Computed values

When AlCuPdRh (space group F-43m, No. 216) ((111) plane strained biaxially by +2%) is calculated with HSE06 hybrid DFT, the calculated bandgap energy is 0.00 eV.
We ran r2SCAN meta-GGA on La2AsSe (space group P4/mmm) and found that its calculated bandgap energy is 0.00 eV.
When Co3Si (space group P63/mmc, No. 194) (uniaxially strained by -2.4% along [0001]) is calculated with DFT (PBEsol), the calculated bandgap energy is 0.00 eV. Measurements on unstrained Co3Si (phase not stated) find a band gap of 0 eV (metallic, no gap).
When La3YO8 (space group Cm) is calculated with r2SCAN meta-GGA, the calculated bandgap energy is 3.99 eV.
When SnMg7 (space group Fm-3m, No. 225) is calculated with DFT (PBEsol), the calculated bandgap energy is 0.00 eV.
We ran DFT (PBEsol) on InZn2AgSe4 (space group I-42m, No. 121) (at the lattice parameters of AgZn2InS4) and found that its calculated bandgap energy is 0.78 eV.
We ran DFT (PBEsol) on Na3TaSe4 (space group I-42m) and found that its calculated bandgap energy is 2.22 eV.
When InNi2Pd (space group P4/mmm, No. 123) is calculated with AM05+SOC, the calculated bandgap energy is 0.00 eV.
We ran DD-RSH-CAM on HRhS2 (space group Pmn21, No. 31) and found that its calculated bandgap energy is 1.51 eV.
When Sc4CSe3 (space group Cmmm) is calculated with DFT-LDA, the calculated bandgap energy is 0.00 eV.
When AgScSSe (space group R3m, No. 160) is calculated with HSE06 hybrid DFT, the calculated bandgap energy is 2.00 eV.
We ran rev-vdW-DF2 on GaIr2Zn (space group Fm-3m, No. 225) and found that its calculated bandgap energy is 0.00 eV.
We ran HSE06 hybrid DFT on ZrHfP2S2 (space group Imm2, No. 44) and found that its calculated bandgap energy is 0.00 eV.
When Zn2ScSbO6 (space group R3, No. 146) (uniaxially strained by +3.6% along [0001]) is calculated with HSE06 hybrid DFT, the calculated bandgap energy is 4.35 eV.
When BaSrCdF6 (space group Imm2) is calculated with HSE06 hybrid DFT, the calculated bandgap energy is 6.89 eV.
We ran r2SCAN meta-GGA on AgNaF6 (space group R-3, No. 148) and found that its calculated bandgap energy is 2.08 eV.